Computed values

At the LAK on r²SCAN geometries level, an H atom (of a hydroxyl; nearest O at 0.974 and 2.18 Å; its O has In at 2.22 Å (which has 6 O), In at 2.24 Å (6 O), In at 2.65 Å (6 O)) at interstitial H (charge -1; as a hydroxyl; nearest metals Zn at 2.6 Å, In at 2.7 Å, In at 2.8 Å, Zn at 2.9 Å and In at 3.1 Å) in amorphous In-Zn oxide (In:Zn = 2:1) (remark: such values missed their lab check, which had only other elements; a learned potential made the glass; it may ionize in a larger cell; metals trap two of the electrons, and in HSE06 such forms are almost never as stable as charge +1) shows a ²H quadrupole coupling C_Q (eQV_zz/h) of 0.270 MHz and a quadrupole asymmetry parameter η of 0.03. At the LAK on r²SCAN geometries level, an H atom (of a hydroxyl; nearest O at 0.979 and 1.81 Å; its O has Zn at 1.93 Å (which has 4 O), In at 2.13 Å (6 O), Zn at 2.17 Å (5 O)) at interstitial H (charge +1; as a hydroxyl; nearest metals Zn at 2.2 Å, Zn at 2.4 Å, In at 2.5 Å, Ga at 2.7 Å and Ga at 2.8 Å) in am-InGaZnO$_4$ (remark: such values missed their lab check, which had only other elements; a learned potential made the glass) shows a ²H quadrupole coupling C_Q (eQV_zz/h) of 0.249 MHz and a quadrupole asymmetry parameter η of 0.04.